We ran MACE-MPA-0 (machine-learned potential) on NaBiTi2O6 (bismuth sodium titanate) [C2/m] and found that its average volume per atom is 15.9 Å³/atom.
When Hf2Zr2C3O [R-3m] (at 5 GPa) is calculated with HISS+SOC, the theoretical band gap is 0.00 eV.
When Fe5Pb2Ge [I4/mmm] is calculated with SevenNet-0 (machine-learned potential), the C44 is 57.84 GPa, the Poisson's ratio (Voigt–Reuss–Hill average) is 0.399, the speed of sound (longitudinal, polycrystalline) is 3.815 km s⁻¹, the isotropic aggregate VS is 1.566 km s⁻¹ and the Debye temperature from elastic wave velocities is 212.0 K.
When GaAlO3 [C2/c] (+1.6% biaxial strain parallel to (001)) is calculated with r²SCAN, the distance from Ga to its farthest first-shell neighbor is 1.898 angstrom and the lattice strain perpendicular to the (001) planes is -1.229 %.
When Ag2YGaGeO6 [C2] is calculated with r²SCAN, the hole effective mass mh* harmonically averaged over directions is 1.694 mₑ.
When Tl3SeO3F3 [R3] (keeping the Tl3TeO3F3 lattice) is calculated with r²SCAN, the median optical transition energy E_med is 7.029 eV.
When ordered SnS0.4Te0.6 [R-3m] is calculated with PET-OMAD-S (machine-learned potential), the average volume per atom is 27.8 Å³/atom.
We ran HSE06 on 4H-zinc sulphide [P6_3mc] (under +5.4% shear between [0001] and [1-100]) and found that its theoretical Eg (direct) is 3.217 eV, its E_strain is 5.393 meV per atom and its σ_shear is 1.591 GPa. Measurements on unstrained ZnS (4H, P63mc) find a band gap of 3.85 eV.
When CO2 [P42/mnm] is calculated with HSE06+D3, the theoretical band gap is 8.32 eV.
When Nb4Ti2ZrHfGe4 [Amm2] (uniaxial [100] strain of +1%) is calculated with PBEsol, the density of states N(E) averaged over approximately EF ± 0.4 eV is 0.558 states/eV per atom, the E_strain is 1.379 meV per atom and the tension-positive uniaxial stress is 2.760 GPa.
We ran PBEsol on Ba4PBiSe [I4mm] and found that its electron effective mass is 0.09 mₑ.
When Ruddlesden-Popper strontium orthostannate [I4/mmm] (at 3 gigapascals) is calculated with r²SCAN, the average volume per atom is 14.6 Å³/atom.